PET-OMat-S (machine-learned potential) predicts that AgAlSn in No. 216 has a min. optical phonon freq. at Γ (imag. as negative) of 133.8 cm^-1.
r²SCAN+SOC gives HfBe2 in No. 191 a mean density of states in a window of roughly ±0.2 eV centred on E_F of 0.489 states/eV per atom and a mean Fermi velocity ⟨v_F⟩ of 5.477 10⁵ m/s.
MACE-MPA-0 (machine-learned potential) predicts that LaSc2NC2 in No. 164 has a cell volume per atom of 14.3 Å³/atom.
PBEsol gives CdZnPb2As4 in No. 82 a mean density of states in a window of roughly ±0.2 eV centred on E_F of 0.085 states/eV per atom.
r²SCAN+D3(BJ)+SOC predicts that NbW5 in No. 2 has a mean density of states in a window of roughly ±0.4 eV centred on E_F of 0.365 states/eV per atom.
HSE06 predicts that YCoAl5 in No. 123 (+3% strain applied along the [100] axis) (remark: without LO-TO splitting) has a highest phonon wavenumber at q = 0 (without LO–TO splitting) of 400 cm^-1.
SevenNet-0 (machine-learned potential) gives B2Al4P5As in No. 156 (remark: without LO-TO splitting) a highest phonon wavenumber at q = 0 (without LO–TO splitting) of 598 cm^-1.
r2SCAN gives InGaB2N4 in No. 38 (+1.2% strain applied along the [010] axis) (remark: without LO-TO splitting) a highest phonon wavenumber at q = 0 (without LO–TO splitting) of 938 cm^-1.
PBEsol predicts that Mg6GeO8 in No. 225 has a min. optical phonon freq. at Γ (imag. as negative) of 204.7 cm^-1, a direction-averaged optical dielectric constant of 3.229, a lattice thermal conductivity at 300 K, averaged over x, y and z of 13.83 W m⁻¹ K⁻¹, an average κ_L at 300 K (isotopically pure) of 14.21 W m⁻¹ K⁻¹, a static refractive index n(0) averaged over directions of 1.797 and an extraordinary minus ordinary refractive index of 0.000.
PBEsol predicts that UNBr in No. 129 has a calculated density of 8.987 g cm⁻³, an average nearest-neighbor distance ⟨d_NN⟩ of 2.534 Å, a lattice parameter a of 3.782 Å, a cell parameter along the c axis of 8.574 Å and an average of the 4 shortest interatomic distances from the U site of 2.219 Å. Experimentally, it has a = 3.944, c = 7.95 Å (PbFCl type).
r2SCAN gives AlB2N3 in I-4m2 (+0.75% biaxial strain in the (110) plane) a cell volume per atom of 7.4 Å³/atom.
PBEsol predicts that Y3Zn2CdIn6 in No. 12 (-1% strain applied along the [010] axis) has a calculated E_gap of 0.00 eV.
HSE06 predicts that FrInO2 in I-42d (+2% uniaxial strain along [100], other dimensions held) has a calculated E_gap of 3.01 eV.
PET-OMat-S (machine-learned potential) predicts that In4GaAl3As8 in P-4m2 has a single-crystal elastic constant C44 of 39.90 GPa, an isotropic Poisson ratio (VRH) of 0.266, an empirically estimated Vickers hardness of 4.641 GPa, a longitudinal sound velocity v_l (polycrystalline) of 4.510 km s⁻¹, a v_t (polycrystal) of 2.545 km s⁻¹ and a Debye temperature from elastic constants of 282.9 K.
PBEsol gives Na6H4IBr in No. 12 a static dielectric constant κ of 13.0.
LDA predicts that Sc5Co4Fe in No. 123 has a mean density of states in a window of roughly ±0.2 eV centred on E_F of 0.801 states/eV per atom, a spin polarization near E_F of -26.97 % and a largest on-site spin moment of 1.839 μ_B.
r²SCAN+rVV10 gives PtCo2 in No. 63 a mean density of states in a window of roughly ±0.2 eV centred on E_F of 0.758 states/eV per atom, a spin polarization near E_F of -60.98 % and a largest on-site spin moment of 2.047 μ_B.
r2SCAN predicts that NbW4 in I4/mmm has a cell volume per atom of 16.3 Å³/atom.
PET-OMat-S (machine-learned potential) gives Ta4W in No. 87 a ΔE_f of -0.05 eV/atom.
GFN1-xTB (tight binding) gives hcp Ti a min. optical phonon freq. at Γ (imag. as negative) of 152.2 cm^-1.
r2SCAN gives AlInF4 in C2/c a min. optical phonon freq. at Γ (imag. as negative) of -36.87 cm^-1.
AM05 gives L12 TiPd3 in Pm-3m (+1.5% biaxial strain in the (111) plane, other dimensions held) (remark: doubtful: the average over energy may be far from the value at the Fermi level itself, and can even change the other way) a mean density of states in a window of roughly ±0.2 eV centred on E_F of 0.665 states/eV per atom.
PBEsol gives CaInAlGe2 in No. 156 a calculated density of 4.757 g cm⁻³, an average nearest-neighbor distance ⟨d_NN⟩ of 2.707 Å, a lattice parameter a of 4.304 Å, a cell parameter along the c axis of 7.118 Å and an average of the 6 shortest interatomic distances from the Ca site of 3.033 Å.
rVV10 predicts that BiSb3S6 in No. 8 (1.5 GPa) has a volumetric strain of -4.457 %.
PBEsol+U predicts that CdMn2TiO6 in No. 146 (at the lattice parameters of CdMn2SnO6) has a total magnetic moment per atom of 0.80 Bohr magnetons per atom.
PBEsol gives TaPd5 in No. 65 a cell volume per atom of 14.9 Å³/atom.
HSE06+D3 gives Sn3ZnO4 in No. 38 (-3% biaxial strain parallel to (001)) a calculated lowest direct bandgap of 2.662 eV, an energy relative to the unstrained structure of 19.51 meV/atom and a direction-averaged in-plane stress σ_ip (positive for tension) of -6.054 GPa.
HSE06 gives LaHf2NbO8 in No. 82 a calculated lowest direct bandgap of 5.153 eV.
PBEsol predicts that NaMg2Cd2P3 in No. 166 has a ΔE_f of -0.41 eV/atom.
PET-MAD-S 1.6 (machine-learned potential) gives Ti2CN4 in No. 164 a ΔE_f of -1.06 eV/atom.
r2SCAN gives SrMg2InAl in No. 107 a ρλ figure of merit for c-axis transport of 14.37 10⁻¹⁶ Ω m².
r²SCAN+SOC gives AgCu2Al3 in No. 164 a cell volume per atom of 14.1 Å³/atom.